Computed values

Formula; Symmetry; System; Functional; Remark; Result
Pb2HgSe2Cl2; #12; -; HSE06; doubtful: it relaxed to a cell whose proportions differ from the given one's by over 8%; cell volume per atom 35 Å³ per atom
CsNa2TaSe3O; Cm; -; GGA-PBEsol; -; electron effective mass 1.41 m_0
magnesium indium selenide (MgIn2Se4); #111; -; mBEEF; doubtful: it includes the strain energy of another functional's geometry; relative energy vs. the R-3m polymorph -6.20 meV/atom
ZnGaAlSe3Te; P1; -; SevenNet-l3i5 (machine-learned potential); -; lowest zone-center optical phonon frequency (negative if imaginary) 67.14 cm^-1
PdPt2Sb2; #166; -; SG4; -; ΔH_f -0.4 eV atom⁻¹
Hf2SnS5Te; #156; +4.5% biaxial strain in the (0001) plane; r²SCAN+D3(BJ); doubtful: the average over energy may be far from the value at the Fermi level itself, and can even change the other way; DOS within ~0.2 eV of E_F 0.058 states/eV per atom
InAl4P4N; #44; -; B1WC; -; calculated band gap 1.9 eV
W3MoCu2Al10; P4/mmm; -; PET-OMat-S (machine-learned potential); -; ΔH_f -0.2 eV atom⁻¹